Q: What does r2SCAN give for Nb (Im-3m) (in tension along [110], other stresses relaxed) (remark: the structure may change to another form before the highest stress; past the first instability in r2SCAN)?
A: The volume change at 30% tensile strain is 13.9 %, the volume change at 32.5% tensile strain is 15.5 %, the volume change at 35% tensile strain is 17.1 %, the volume change at 37.5% tensile strain is 18.7 %, the volume change at 40% tensile strain is 20.4 % and the volume change at 42.5% tensile strain is 22.2 %.

Q: What does HSE06+rVV10 on r²SCAN+rVV10 geometries give for one W atom on free-standing monolayer 1H-WSe2 with one Se vacancy in the upper face (remark: not checked against measurements; from below, a trap on the path costs more to leave; assumes that the spin changes freely)?
A: The penetration barrier from above, relative to the landing site is 4.00 eV and the energy barrier for penetration through the sheet from below, measured from the landing site is 0.38 eV.